Relaxed structures from a DFT study of Al on Si's site at the C core of the basal 90° Shockley partial in SiC (P63mc)

They can include metastable forms and reference structures, such as a clean host or a free molecule. Learned potentials proposed many of the starting structures, and made any amorphous part.

The defect in the dipole's cell (AlC448Si447, charge +1, net moment 2 μB), relaxed in r2SCAN:
896
Lattice="19.5304 -20.1947 -1.4829 17.7455 20.1947 1.5496 0 0 12.3107" pbc="T T T"
C 7.02 -2.974 -0.074
Si 5.339 -2.254 -0.094
C 19.101 -17.969 -0.034
Si 20.902 -17.344 -0.034
C 20.983 -15.451 -0.01
C 15.689 -15.424 -0.014
Si 17.464 -14.799 -0.008
Si 22.777 -14.826 -0.003
C 17.499 -12.908 0.013
C 22.814 -12.921 0.023
Si 15.737 -12.274 0.015
Si 21.042 -12.286 0.021
Si 26.389 -12.312 0.045
C 10.429 -10.417 0.025
C 15.736 -10.397 0.033
C 21.052 -10.391 0.04
Si 13.963 -9.778 0.034
Si 19.272 -9.76 0.041
Si 24.618 -9.748 0.049
C 8.648 -7.954 0.008
Si 10.421 -7.36 0.039
C 31.811 -5.315 0.027
Si 6.939 -4.855 -0.027
Si 28.178 -4.584 0.036
C 33.731 -2.809 -0.006
C 28.168 -2.607 0.001
Si 31.963 -2.154 -0.021
C 26.398 -10.394 0.051
C 13.941 -7.901 0.052
C 19.25 -7.864 0.06
C 24.615 -7.83 0.064
C 29.973 -7.823 0.051
Si 15.697 -7.26 0.059
Si 21.022 -7.232 0.065
Si 26.398 -7.181 0.066
C 10.412 -5.513 0.063
C 15.646 -5.378 0.083
C 20.969 -5.339 0.086
C 26.383 -5.257 0.08
Si 12.142 -4.826 0.082
Si 17.393 -4.729 0.089
Si 22.737 -4.695 0.093
C 12.088 -2.945 0.125
C 17.281 -2.836 0.111
C 22.624 -2.799 0.123
Si 10.323 -2.445 0.146
Si 15.484 -2.22 0.121
Si 20.794 -2.189 0.116
Si 26.232 -2.087 0.13
C 15.269 -0.335 0.139
C 20.585 -0.304 0.135
Si 18.772 0.323 0.125
Si 13.437 0.274 0.194
Si 24.048 0.375 0.19
C 25.863 -0.222 0.3
C 9.821 -0.632 0.368
C 8.381 -0.574 1.094
C 29.601 -0.198 1.304
C 2.933 -0.318 1.414
Si 4.762 0.297 1.371
Si 31.411 0.394 1.43
C 4.939 2.185 1.431
Si 6.78 2.771 1.439
Si 18.246 -17.331 1.508
C 23.657 -15.471 1.532
C 18.328 -15.441 1.528
Si 14.835 -14.774 1.529
Si 20.111 -14.811 1.532
Si 7.767 -7.353 1.541
C 7.781 -5.497 1.526
C 4.438 -2.875 1.453
C 30.994 -2.758 1.531
Si 7.903 -2.409 1.461
Si 2.713 -2.214 1.454
Si 34.667 -2.186 1.526
Si 29.203 -2.063 1.502
C 34.872 -0.291 1.491
Si 36.682 0.335 1.502
C 31.584 2.277 1.5
Si 33.363 2.886 1.513
Si 28.168 3.025 1.527
C 6.821 4.679 1.494
C 28.18 4.868 1.542
Si 29.95 5.454 1.54
C 12.207 9.783 1.55
Si 10.43 10.439 1.543
C 15.8 12.312 1.53
C 21.1 12.284 1.535
Si 17.584 12.932 1.528
Si 22.872 12.887 1.537
Si 12.242 12.974 1.528
C 17.643 14.826 1.507
C 22.91 14.765 1.515
Si 14.098 15.485 1.504
Si 19.435 15.452 1.503
C 19.553 17.35 1.473
Si 17.81 17.995 1.472
C 14.857 -12.894 1.55
C 20.151 -12.913 1.555
C 25.488 -12.944 1.577
Si 13.093 -12.27 1.552
Si 18.384 -12.282 1.556
Si 23.713 -12.295 1.567
C 13.088 -10.406 1.569
C 18.388 -10.394 1.575
C 23.725 -10.389 1.583
Si 11.314 -9.807 1.567
Si 16.614 -9.764 1.576
Si 21.942 -9.755 1.583
Si 27.291 -9.747 1.594
C 11.302 -7.948 1.579
C 16.588 -7.876 1.596
C 21.928 -7.851 1.601
C 27.295 -7.818 1.601
Si 13.054 -7.298 1.594
Si 18.352 -7.243 1.602
Si 23.706 -7.211 1.606
Si 29.079 -7.174 1.589
C 13.019 -5.426 1.62
C 18.296 -5.356 1.624
C 23.666 -5.31 1.626
C 29.092 -5.237 1.576
Si 9.547 -4.925 1.608
Si 14.755 -4.756 1.627
Si 20.053 -4.715 1.63
Si 25.445 -4.65 1.629
Si 30.923 -4.663 1.563
C 10.49 2.182 1.62
C 15.939 2.201 1.645
C 21.253 2.229 1.643
C 26.435 2.388 1.637
Si 12.286 2.783 1.633
Si 17.699 2.837 1.637
Si 22.986 2.88 1.643
C 12.243 4.69 1.599
C 17.615 4.726 1.609
C 22.923 4.76 1.609
Si 8.628 5.298 1.559
Si 14.021 5.338 1.6
Si 19.378 5.365 1.606
Si 24.663 5.433 1.596
C 8.635 7.228 1.554
C 13.995 7.246 1.577
C 19.34 7.258 1.583
C 24.644 7.3 1.578
C 29.955 7.32 1.56
Si 12.205 7.869 1.568
Si 17.558 7.88 1.578
Si 22.868 7.895 1.579
Si 28.181 7.923 1.563
C 17.55 9.772 1.557
C 22.856 9.765 1.564
Si 15.776 10.409 1.551
Si 21.088 10.397 1.557
Si 26.397 10.379 1.567
C 9.568 -3.095 1.675
C 14.658 -2.872 1.656
C 19.937 -2.821 1.653
C 25.355 -2.747 1.666
Si 12.876 -2.265 1.675
Si 18.126 -2.203 1.652
Si 23.489 -2.162 1.666
C 12.622 -0.414 1.725
C 17.926 -0.317 1.665
C 23.232 -0.281 1.716
Si 16.107 0.308 1.675
Si 21.421 0.34 1.678
Si 26.615 0.548 1.875
Al 10.665 0.233 1.955
Si 7.482 0.214 2.782
Si 28.842 0.555 2.815
C 5.619 -0.361 2.88
C 19.101 -17.97 3.044
Si 20.901 -17.345 3.044
C 7.01 -2.986 3.002
Si 5.333 -2.256 2.98
C 32.225 -0.264 2.981
Si 2.072 0.322 2.961
Si 34.034 0.352 3.025
C 7.685 2.105 2.969
C 2.24 2.213 2.983
C 34.203 2.24 3.05
C 29.009 2.394 3.044
Si 4.056 2.828 2.979
Si 30.77 2.949 3.047
Si 5.931 5.334 3.034
C 14.974 14.843 3.046
C 20.289 14.808 3.047
Si 22.07 15.421 3.045
Si 16.778 15.465 3.042
C 16.892 17.365 3.016
C 20.983 -15.451 3.068
C 15.689 -15.424 3.064
Si 17.464 -14.8 3.07
Si 22.776 -14.826 3.075
C 17.499 -12.908 3.091
C 22.814 -12.921 3.1
Si 15.737 -12.274 3.092
Si 21.042 -12.286 3.099
Si 26.388 -12.312 3.124
C 10.429 -10.417 3.103
C 15.736 -10.397 3.111
C 21.052 -10.391 3.118
C 26.398 -10.394 3.129
Si 13.963 -9.778 3.112
Si 19.272 -9.76 3.118
Si 24.618 -9.748 3.127
C 8.648 -7.955 3.086
C 13.941 -7.901 3.13
C 19.25 -7.864 3.138
C 24.615 -7.83 3.142
C 29.973 -7.824 3.129
Si 10.421 -7.36 3.118
Si 15.697 -7.259 3.138
Si 21.022 -7.232 3.143
Si 26.398 -7.181 3.143
C 10.412 -5.514 3.145
C 31.811 -5.315 3.105
Si 6.934 -4.86 3.05
Si 28.178 -4.584 3.113
C 33.731 -2.81 3.071
C 28.168 -2.607 3.079
Si 31.964 -2.154 3.057
Si 9.549 2.714 3.124
C 9.522 4.647 3.122
C 14.935 4.71 3.145
C 20.277 4.737 3.149
C 25.548 4.831 3.135
C 30.812 4.817 3.073
Si 11.32 5.304 3.128
Si 16.708 5.353 3.142
Si 22.029 5.383 3.144
Si 27.302 5.469 3.092
C 11.311 7.227 3.109
C 16.672 7.252 3.119
C 21.996 7.267 3.122
C 27.296 7.326 3.101
Si 9.53 7.869 3.094
Si 14.885 7.875 3.113
Si 20.219 7.884 3.118
Si 25.52 7.913 3.113
C 9.537 9.792 3.083
C 14.883 9.775 3.093
C 20.207 9.767 3.098
C 25.511 9.771 3.107
Si 13.105 10.418 3.086
Si 18.438 10.404 3.092
Si 23.737 10.385 3.1
C 13.126 12.332 3.07
C 18.457 12.3 3.071
C 23.739 12.258 3.081
Si 14.92 12.945 3.066
Si 20.234 12.918 3.07
C 15.645 -5.378 3.163
C 20.969 -5.339 3.164
C 26.383 -5.257 3.157
Si 12.136 -4.815 3.163
Si 17.392 -4.728 3.167
Si 22.737 -4.695 3.171
C 12.077 -2.93 3.208
C 17.279 -2.836 3.19
C 22.624 -2.799 3.2
Si 15.48 -2.221 3.197
Si 20.794 -2.189 3.194
Si 26.231 -2.087 3.208
C 15.256 -0.336 3.222
C 20.584 -0.304 3.213
Si 18.771 0.323 3.202
C 13.235 2.168 3.185
C 18.607 2.215 3.179
C 23.871 2.261 3.188
Si 15.011 2.815 3.175
Si 20.356 2.852 3.177
Si 25.57 2.974 3.174
Si 10.311 -2.394 3.255
Si 13.413 0.271 3.251
Si 24.048 0.375 3.268
C 25.861 -0.222 3.378
C 9.822 -0.594 3.608
C 8.287 -0.584 4.202
C 29.602 -0.198 4.382
C 4.434 -2.877 4.53
Si 7.878 -2.411 4.541
Si 2.711 -2.215 4.531
C 2.927 -0.319 4.492
Si 4.755 0.293 4.45
Si 31.411 0.394 4.508
C 4.936 2.183 4.51
Si 6.777 2.768 4.52
C 19.552 17.35 4.549
Si 17.809 17.995 4.549
C 18.003 19.892 4.523
Si 18.246 -17.331 4.586
C 23.656 -15.471 4.61
C 18.328 -15.441 4.605
Si 14.835 -14.774 4.606
Si 20.111 -14.811 4.61
C 14.857 -12.894 4.628
C 20.151 -12.913 4.633
Si 13.093 -12.27 4.629
Si 18.384 -12.282 4.634
Si 23.712 -12.295 4.645
C 13.088 -10.406 4.646
Si 11.314 -9.807 4.645
Si 7.765 -7.355 4.619
C 7.776 -5.502 4.604
Si 30.923 -4.663 4.641
C 30.994 -2.758 4.608
Si 34.667 -2.186 4.604
Si 29.204 -2.063 4.579
C 34.872 -0.291 4.569
Si 36.682 0.335 4.58
C 31.585 2.277 4.578
Si 33.363 2.886 4.591
Si 28.168 3.025 4.604
C 6.819 4.677 4.572
C 28.18 4.868 4.619
Si 8.626 5.296 4.639
Si 29.95 5.454 4.617
C 8.634 7.227 4.634
C 29.955 7.32 4.637
Si 12.204 7.866 4.646
Si 28.181 7.923 4.641
C 12.207 9.781 4.628
C 17.55 9.772 4.634
C 22.856 9.765 4.641
Si 10.43 10.439 4.621
Si 15.776 10.408 4.628
Si 21.088 10.396 4.634
Si 26.397 10.379 4.645
C 15.8 12.312 4.608
C 21.099 12.283 4.613
Si 17.584 12.932 4.606
Si 22.87 12.885 4.615
Si 12.242 12.974 4.606
C 17.643 14.826 4.584
C 22.907 14.761 4.592
Si 14.098 15.484 4.581
Si 19.434 15.452 4.58
C 25.487 -12.944 4.654
C 18.388 -10.394 4.653
C 23.724 -10.389 4.661
Si 16.614 -9.764 4.654
Si 21.942 -9.755 4.661
Si 27.291 -9.748 4.671
C 11.302 -7.948 4.657
C 16.589 -7.876 4.674
C 21.928 -7.851 4.679
C 27.296 -7.818 4.678
Si 13.053 -7.297 4.67
Si 18.352 -7.243 4.68
Si 23.706 -7.212 4.684
Si 29.079 -7.174 4.667
C 13.018 -5.424 4.697
C 18.296 -5.355 4.702
C 23.666 -5.31 4.704
C 29.092 -5.237 4.654
Si 9.54 -4.926 4.686
Si 14.751 -4.752 4.705
Si 20.053 -4.715 4.707
Si 25.445 -4.65 4.707
C 14.65 -2.859 4.735
C 19.936 -2.821 4.73
C 25.355 -2.747 4.744
Si 18.125 -2.202 4.73
Si 23.489 -2.162 4.744
C 17.923 -0.316 4.742
C 10.509 2.091 4.723
C 15.936 2.202 4.721
C 21.252 2.229 4.721
C 26.435 2.388 4.715
Si 12.301 2.769 4.717
Si 17.699 2.837 4.713
Si 22.986 2.88 4.721
C 12.237 4.675 4.677
C 17.615 4.726 4.686
C 22.923 4.76 4.687
Si 14.02 5.332 4.677
Si 19.378 5.365 4.683
Si 24.663 5.433 4.673
C 13.992 7.241 4.654
C 19.34 7.257 4.66
C 24.644 7.3 4.655
Si 17.558 7.88 4.655
Si 22.868 7.894 4.657
C 9.547 -3.103 4.756
Si 12.864 -2.258 4.754
C 12.57 -0.376 4.83
C 23.231 -0.281 4.794
Si 16.103 0.309 4.753
Si 21.421 0.34 4.755
Si 10.692 0.185 4.978
Si 26.615 0.548 4.952
Si 7.476 0.199 5.837
Si 28.842 0.555 5.891
C 5.61 -0.363 5.961
Si 2.071 0.322 6.04
C 7.682 2.101 6.047
C 19.101 -17.97 6.122
Si 20.902 -17.345 6.122
C 20.983 -15.452 6.146
C 15.689 -15.424 6.142
Si 17.464 -14.8 6.147
Si 6.931 -4.861 6.13
C 7 -2.99 6.086
C 33.732 -2.81 6.149
Si 5.327 -2.258 6.06
Si 31.964 -2.154 6.134
C 32.225 -0.264 6.059
Si 34.034 0.352 6.103
C 2.239 2.213 6.061
C 34.203 2.24 6.128
C 29.009 2.394 6.122
Si 4.055 2.827 6.057
Si 30.77 2.949 6.124
Si 5.93 5.333 6.112
C 13.126 12.331 6.147
C 18.457 12.3 6.148
Si 14.92 12.945 6.143
Si 20.233 12.917 6.147
C 14.974 14.843 6.124
C 20.287 14.807 6.124
Si 22.069 15.419 6.122
Si 16.778 15.465 6.119
C 16.892 17.364 6.094
Si 22.776 -14.827 6.152
C 17.499 -12.908 6.169
C 22.814 -12.921 6.178
Si 15.737 -12.274 6.17
Si 21.042 -12.286 6.176
Si 26.389 -12.314 6.2
C 10.429 -10.417 6.18
C 15.736 -10.397 6.189
C 21.052 -10.391 6.195
C 26.398 -10.395 6.207
Si 13.963 -9.778 6.189
Si 19.272 -9.76 6.196
Si 24.619 -9.749 6.204
C 8.648 -7.955 6.163
C 13.941 -7.9 6.207
C 19.251 -7.863 6.215
C 24.615 -7.831 6.219
C 29.973 -7.823 6.206
Si 10.421 -7.359 6.196
Si 15.696 -7.258 6.215
Si 21.022 -7.232 6.221
Si 26.398 -7.181 6.221
C 10.412 -5.513 6.221
C 15.644 -5.375 6.239
C 20.969 -5.339 6.242
C 26.383 -5.257 6.235
C 31.811 -5.315 6.183
Si 12.137 -4.818 6.239
Si 17.392 -4.727 6.244
Si 22.737 -4.695 6.249
Si 28.178 -4.584 6.191
C 28.168 -2.607 6.156
Si 9.545 2.694 6.213
C 9.526 4.629 6.195
C 14.936 4.711 6.223
C 20.277 4.737 6.227
C 25.548 4.831 6.213
C 30.812 4.817 6.151
Si 11.32 5.298 6.207
Si 16.709 5.354 6.22
Si 22.029 5.383 6.222
Si 27.302 5.469 6.169
C 11.31 7.223 6.186
C 16.672 7.252 6.197
C 21.996 7.267 6.199
C 27.296 7.326 6.178
Si 9.53 7.868 6.172
Si 14.884 7.873 6.19
Si 20.219 7.883 6.196
Si 25.52 7.913 6.191
C 9.537 9.792 6.16
C 14.882 9.774 6.17
C 20.207 9.767 6.176
C 25.511 9.771 6.185
Si 13.105 10.417 6.164
Si 18.437 10.403 6.17
Si 23.737 10.384 6.177
C 23.737 12.256 6.159
C 12.08 -2.932 6.286
C 17.278 -2.835 6.267
C 22.624 -2.799 6.278
Si 10.314 -2.406 6.314
Si 15.48 -2.218 6.275
Si 20.794 -2.189 6.272
Si 26.231 -2.087 6.285
C 15.254 -0.333 6.301
C 20.584 -0.304 6.29
Si 13.424 0.281 6.341
Si 18.77 0.324 6.28
Si 24.048 0.375 6.345
C 13.245 2.173 6.271
C 18.607 2.215 6.256
C 23.871 2.261 6.266
Si 15.018 2.819 6.256
Si 20.356 2.852 6.254
Si 25.57 2.974 6.251
C 25.861 -0.222 6.455
C 9.886 -0.573 6.629
C 8.301 -0.561 7.267
C 29.601 -0.198 7.459
Si 4.754 0.293 7.526
C 4.431 -2.877 7.61
Si 7.886 -2.396 7.605
Si 2.71 -2.214 7.61
C 2.926 -0.318 7.571
C 34.872 -0.291 7.647
Si 31.411 0.394 7.585
C 4.936 2.183 7.587
Si 6.778 2.769 7.594
C 6.819 4.678 7.649
C 19.551 17.349 7.628
Si 17.808 17.995 7.627
C 18.002 19.892 7.601
Si 18.246 -17.331 7.663
C 23.656 -15.471 7.687
C 18.327 -15.441 7.683
Si 14.835 -14.774 7.684
Si 20.111 -14.811 7.688
C 14.857 -12.894 7.705
C 20.151 -12.913 7.711
C 25.487 -12.943 7.732
Si 13.093 -12.27 7.707
Si 18.384 -12.282 7.711
Si 23.712 -12.295 7.722
C 13.089 -10.407 7.723
C 18.388 -10.394 7.731
C 23.724 -10.389 7.739
Si 11.314 -9.808 7.722
Si 16.614 -9.764 7.731
Si 21.942 -9.755 7.738
Si 27.291 -9.747 7.749
C 11.303 -7.949 7.734
Si 7.766 -7.354 7.696
Si 13.054 -7.298 7.748
Si 29.079 -7.174 7.744
C 7.779 -5.499 7.681
C 29.092 -5.237 7.731
Si 30.923 -4.663 7.719
C 30.994 -2.758 7.686
Si 34.667 -2.186 7.682
Si 29.203 -2.063 7.657
Si 36.683 0.334 7.659
C 31.584 2.277 7.656
Si 33.363 2.886 7.668
Si 28.168 3.025 7.682
C 28.18 4.868 7.697
Si 8.627 5.29 7.715
Si 29.95 5.454 7.695
C 8.636 7.222 7.709
C 13.992 7.241 7.732
C 19.34 7.258 7.738
C 24.644 7.3 7.733
C 29.954 7.32 7.715
Si 12.204 7.865 7.723
Si 17.558 7.88 7.733
Si 22.868 7.894 7.735
Si 28.18 7.923 7.719
C 12.207 9.781 7.705
C 17.55 9.772 7.712
C 22.856 9.765 7.719
Si 10.43 10.439 7.698
Si 15.776 10.408 7.706
Si 21.088 10.396 7.712
Si 26.397 10.379 7.723
C 15.799 12.311 7.686
C 21.098 12.282 7.691
Si 17.584 12.931 7.683
Si 22.869 12.884 7.693
Si 12.242 12.974 7.683
C 17.643 14.825 7.662
C 22.904 14.76 7.67
Si 14.098 15.485 7.659
Si 19.434 15.451 7.658
C 16.588 -7.875 7.751
C 21.928 -7.851 7.756
C 27.295 -7.818 7.756
Si 18.352 -7.243 7.757
Si 23.706 -7.212 7.761
C 13.019 -5.425 7.774
C 18.296 -5.355 7.779
C 23.666 -5.31 7.781
Si 9.541 -4.92 7.76
Si 14.752 -4.752 7.782
Si 20.053 -4.715 7.785
Si 25.445 -4.65 7.785
C 9.554 -3.089 7.827
C 14.651 -2.859 7.813
C 19.937 -2.821 7.808
C 25.355 -2.747 7.821
Si 12.867 -2.259 7.832
Si 18.126 -2.202 7.807
Si 23.489 -2.162 7.821
C 17.924 -0.316 7.82
Si 16.106 0.31 7.831
Si 21.421 0.34 7.832
C 10.511 2.088 7.804
C 15.94 2.203 7.8
C 21.253 2.229 7.798
C 26.435 2.388 7.792
Si 12.305 2.772 7.798
Si 17.701 2.838 7.791
Si 22.986 2.88 7.798
C 12.237 4.675 7.756
C 17.616 4.726 7.764
C 22.923 4.761 7.765
Si 14.021 5.333 7.755
Si 19.379 5.366 7.761
Si 24.663 5.433 7.751
C 12.579 -0.376 7.913
C 23.232 -0.281 7.871
Si 26.614 0.548 8.028
Si 10.71 0.19 8.052
Si 7.489 0.208 8.901
C 5.618 -0.36 9.035
Si 28.842 0.555 8.969
Si 5.331 -2.255 9.134
C 32.224 -0.264 9.137
Si 2.075 0.322 9.12
C 7.685 2.107 9.124
C 2.24 2.213 9.14
Si 4.056 2.827 9.134
C 19.101 -17.969 9.2
Si 20.902 -17.344 9.2
C 20.983 -15.451 9.223
C 15.689 -15.424 9.219
Si 17.464 -14.799 9.225
Si 22.777 -14.826 9.23
C 17.499 -12.908 9.246
Si 15.737 -12.274 9.248
C 8.648 -7.955 9.241
Si 6.933 -4.856 9.204
C 7.007 -2.982 9.156
C 33.731 -2.809 9.227
C 28.168 -2.607 9.234
Si 31.964 -2.154 9.212
Si 34.034 0.352 9.181
C 34.203 2.24 9.205
C 29.009 2.394 9.199
Si 30.77 2.949 9.202
C 30.812 4.817 9.229
Si 5.93 5.335 9.189
Si 27.302 5.469 9.247
Si 9.531 7.87 9.247
C 9.537 9.793 9.237
C 14.882 9.775 9.248
Si 13.105 10.418 9.241
Si 18.437 10.404 9.248
C 13.126 12.331 9.225
C 18.456 12.3 9.226
C 23.738 12.257 9.237
Si 14.92 12.945 9.221
Si 20.233 12.917 9.225
C 14.974 14.843 9.201
C 20.287 14.807 9.203
Si 22.067 15.42 9.2
Si 16.778 15.465 9.197
C 16.892 17.365 9.172
C 22.814 -12.921 9.256
Si 21.042 -12.286 9.254
Si 26.388 -12.311 9.277
C 10.429 -10.417 9.258
C 15.736 -10.397 9.266
C 21.052 -10.391 9.273
C 26.398 -10.393 9.284
Si 13.964 -9.779 9.266
Si 19.272 -9.76 9.274
Si 24.618 -9.748 9.282
C 13.942 -7.902 9.284
C 19.25 -7.863 9.293
C 24.615 -7.83 9.297
C 29.973 -7.823 9.284
Si 10.421 -7.361 9.271
Si 15.697 -7.259 9.293
Si 21.022 -7.232 9.298
Si 26.398 -7.181 9.298
C 10.413 -5.513 9.295
C 15.645 -5.375 9.316
C 20.969 -5.339 9.319
C 26.383 -5.257 9.313
C 31.811 -5.315 9.26
Si 12.139 -4.821 9.316
Si 17.392 -4.728 9.322
Si 22.737 -4.695 9.326
Si 28.178 -4.584 9.269
C 17.279 -2.835 9.345
Si 20.794 -2.189 9.349
C 13.248 2.173 9.349
C 18.608 2.215 9.334
C 23.871 2.261 9.344
Si 9.546 2.698 9.293
Si 15.021 2.82 9.335
Si 20.357 2.853 9.332
Si 25.57 2.974 9.329
C 9.527 4.632 9.271
C 14.937 4.712 9.301
C 20.277 4.737 9.304
C 25.548 4.831 9.291
Si 11.321 5.3 9.285
Si 16.71 5.354 9.298
Si 22.03 5.383 9.299
C 11.31 7.224 9.264
C 16.672 7.253 9.275
C 21.997 7.267 9.277
C 27.296 7.326 9.256
Si 14.885 7.874 9.268
Si 20.219 7.884 9.274
Si 25.52 7.913 9.268
C 20.207 9.767 9.254
C 25.511 9.771 9.262
Si 23.737 10.385 9.255
C 12.083 -2.935 9.362
C 22.625 -2.799 9.355
Si 10.32 -2.41 9.391
Si 15.482 -2.219 9.354
Si 26.232 -2.087 9.363
C 15.259 -0.333 9.379
C 20.586 -0.304 9.367
Si 13.432 0.281 9.423
Si 18.773 0.324 9.357
Si 24.048 0.375 9.423
C 25.862 -0.222 9.533
C 9.89 -0.574 9.703
C 8.308 -0.557 10.33
C 29.599 -0.198 10.537
Si 4.771 0.295 10.604
Si 18.246 -17.331 10.741
C 4.44 -2.874 10.689
Si 7.889 -2.392 10.676
Si 2.715 -2.214 10.689
Si 29.203 -2.064 10.735
C 2.938 -0.318 10.652
C 34.872 -0.291 10.725
Si 36.682 0.335 10.736
Si 31.411 0.394 10.663
C 4.941 2.185 10.666
C 31.584 2.277 10.733
Si 6.78 2.775 10.67
Si 33.362 2.886 10.746
C 6.82 4.682 10.726
C 17.643 14.826 10.74
C 22.906 14.762 10.748
Si 14.098 15.485 10.737
Si 19.434 15.452 10.737
C 19.553 17.35 10.708
Si 17.809 17.995 10.707
C 18.005 19.892 10.681
C 23.657 -15.47 10.765
C 18.327 -15.441 10.761
Si 14.835 -14.774 10.762
Si 20.111 -14.811 10.765
C 14.857 -12.894 10.783
C 20.151 -12.913 10.788
C 25.488 -12.943 10.81
Si 13.093 -12.27 10.785
Si 18.384 -12.282 10.789
Si 23.712 -12.295 10.8
C 13.088 -10.406 10.801
C 18.388 -10.394 10.808
C 23.724 -10.389 10.816
Si 11.314 -9.807 10.8
Si 16.614 -9.764 10.809
Si 21.942 -9.755 10.816
Si 27.291 -9.747 10.827
C 11.303 -7.948 10.811
C 16.589 -7.876 10.828
C 21.928 -7.851 10.834
C 27.295 -7.818 10.834
Si 7.765 -7.354 10.773
Si 13.055 -7.3 10.825
Si 18.352 -7.243 10.835
Si 23.706 -7.211 10.839
Si 29.079 -7.174 10.822
C 7.777 -5.5 10.757
C 13.021 -5.428 10.85
C 29.092 -5.237 10.809
Si 9.54 -4.93 10.833
Si 30.923 -4.663 10.796
C 30.994 -2.758 10.764
Si 34.667 -2.186 10.76
Si 28.168 3.025 10.76
C 12.239 4.678 10.834
C 17.616 4.727 10.842
C 22.923 4.761 10.842
C 28.18 4.868 10.775
Si 8.626 5.301 10.789
Si 14.022 5.334 10.834
Si 19.379 5.366 10.839
Si 24.663 5.433 10.829
Si 29.95 5.454 10.773
C 8.634 7.23 10.783
C 13.993 7.243 10.81
C 19.34 7.258 10.816
C 24.644 7.3 10.811
C 29.955 7.32 10.793
Si 12.205 7.868 10.8
Si 17.558 7.88 10.811
Si 22.868 7.894 10.812
Si 28.18 7.923 10.796
C 12.207 9.782 10.782
C 17.551 9.772 10.79
C 22.856 9.765 10.796
Si 10.43 10.439 10.775
Si 15.776 10.409 10.783
Si 21.088 10.396 10.79
Si 26.397 10.379 10.8
C 15.799 12.312 10.763
C 21.099 12.283 10.768
Si 17.584 12.932 10.761
Si 22.87 12.885 10.77
Si 12.242 12.974 10.761
C 18.296 -5.355 10.856
C 23.666 -5.31 10.859
Si 14.753 -4.753 10.86
Si 20.054 -4.715 10.862
Si 25.445 -4.65 10.862
C 9.552 -3.104 10.892
C 14.653 -2.861 10.89
C 19.938 -2.821 10.885
C 25.356 -2.747 10.899
Si 12.869 -2.262 10.91
Si 18.127 -2.202 10.885
Si 23.489 -2.162 10.899
C 17.929 -0.316 10.896
C 23.232 -0.281 10.949
Si 16.113 0.309 10.908
Si 21.421 0.34 10.91
C 10.512 2.096 10.881
C 15.941 2.203 10.878
C 21.253 2.229 10.876
C 26.435 2.388 10.87
Si 12.309 2.775 10.877
Si 17.701 2.838 10.87
Si 22.986 2.88 10.876
C 12.582 -0.377 10.988
Si 10.726 0.205 11.124
Si 26.614 0.548 11.106
Si 7.522 0.233 11.972
Si 28.843 0.555 12.048
C 5.643 -0.36 12.124
C 32.224 -0.264 12.215
Si 2.074 0.323 12.195
C 7.694 2.119 12.201
C 2.24 2.214 12.217
Si 4.056 2.828 12.211
Si 34.034 0.352 12.258
C 34.203 2.24 12.283
C 29.009 2.394 12.277
Si 30.77 2.95 12.28
C 9.524 4.655 12.338
C 30.812 4.817 12.306
Si 5.931 5.335 12.267
Si 27.302 5.469 12.325
C 11.312 7.23 12.341
C 27.296 7.326 12.334
Si 9.53 7.87 12.325
Si 14.886 7.876 12.346
Si 25.52 7.913 12.346
C 9.537 9.793 12.315
C 14.883 9.776 12.325
C 20.207 9.767 12.332
C 25.511 9.771 12.34
Si 13.105 10.418 12.319
Si 18.438 10.404 12.325
Si 23.737 10.385 12.333
C 13.126 12.332 12.302
C 18.457 12.3 12.304
C 23.738 12.257 12.314
Si 14.92 12.945 12.299
Si 20.234 12.918 12.303
C 14.974 14.843 12.279
C 20.289 14.808 12.281
Si 22.071 15.422 12.278
Si 16.778 15.465 12.275
C 16.892 17.365 12.25
C 13.246 2.172 12.427
C 18.608 2.215 12.413
C 23.871 2.261 12.421
Si 9.555 2.731 12.374
Si 15.017 2.819 12.412
Si 20.357 2.852 12.41
Si 25.57 2.974 12.407
C 14.937 4.712 12.378
C 20.277 4.737 12.382
C 25.548 4.831 12.368
Si 11.322 5.309 12.362
Si 16.709 5.354 12.375
Si 22.03 5.383 12.377
C 16.672 7.253 12.352
C 21.997 7.267 12.355
Si 20.219 7.884 12.351
C 18.004 19.892 13.756
